Computed values

When IrLu6O12 in R-3, no. 148 is calculated with r²SCAN, the magnetization M is 0.00 μ_B/atom.

We ran r²SCAN on La3AgAu in Cmcm and found that its magnetization M is 0.00 μ_B/atom.

When Mn4ZnSe8 in F-43m, no. 216 is calculated with r²SCAN, the magnetization M is 1.08 μ_B/atom.

When C4H6CuN6S2 in P21/c is calculated with r2SCAN+rVV10, the magnetization M is 0.00 μ_B/atom.

We ran r2SCAN+U on TiCr2CsO8 in C2/m, no. 12 and found that its magnetization M is 0.08 μ_B/atom.

We ran r²SCAN on FeCrV6 in Cmmm, no. 65 and found that its magnetization M is 0.00 μ_B/atom.

When W2CrRbO8 in P-3m1, no. 164 is calculated with r2SCAN+U, the magnetization M is 0.00 μ_B/atom.

We ran r²SCAN on Sc4La in I4/m, no. 87 and found that its magnetization M is 0.00 μ_B/atom.

When V2FeO6 in C2/c, no. 15 is calculated with r2SCAN+U, the magnetization M is 0.00 μ_B/atom.

We ran r²SCAN on VNi5Ir6 in Immm and found that its magnetization M is 0.13 μ_B/atom.

We ran r2SCAN+U+rVV10 on Ag2CoBr4 in I-42m and found that its magnetization M is 0.00 μ_B/atom.

We ran r2SCAN+U on U2NaRb2O7 in Cmcm, no. 63 and found that its magnetization M is 0.08 μ_B/atom.

We ran r²SCAN on IrZnF6 in P-31c, no. 163 and found that its magnetization M is 0.00 μ_B/atom.

When Ba4P in Cm, no. 8 is calculated with r2SCAN+rVV10, the magnetization M is 0.12 μ_B/atom.

We ran r2SCAN+rVV10 on TiHfTe3 in P2_1/m, no. 11 and found that its magnetization M is 0.00 μ_B/atom.

We ran r2SCAN+U on NiAgAc2O6 in P2_1/c, no. 14 and found that its magnetization M is 0.00 μ_B/atom.

We ran r2SCAN+rVV10 on ReTlOBr4 in C2/m, no. 12 and found that its magnetization M is 0.00 μ_B/atom.

When NpAcCe2O8 in Pmmm, no. 47 is calculated with r²SCAN, the magnetization M is 0.00 μ_B/atom.

When GaInSr2 in P4/mmm, no. 123 is calculated with r²SCAN, the magnetization M is 0.00 μ_B/atom.

We ran r²SCAN on WV14Zr in Cmmm, no. 65 and found that its magnetization M is 0.00 μ_B/atom.

We ran r²SCAN on GaMgBa6 in I4/mmm, no. 139 and found that its magnetization M is 0.00 μ_B/atom.

When TaHfC in P3m1, no. 156 is calculated with r²SCAN, the magnetization M is 0.12 μ_B/atom.

When SnIn5Sc6 in Immm, no. 71 is calculated with r²SCAN, the magnetization M is 0.00 μ_B/atom.

We ran r2SCAN+U on PuTl2CsBr6 in P2_1/c, no. 14 and found that its magnetization M is 0.50 μ_B/atom.